First-principles data

unimolecular gas-phase decomposition of Pb(OH) to Pb + OH | PBE0-D3(BJ)//ωB97X-D3(BJ) (remark: not checked against measurements; an atom's spin-orbit lowering may be too small) | BDE at 0 K 2.77 eV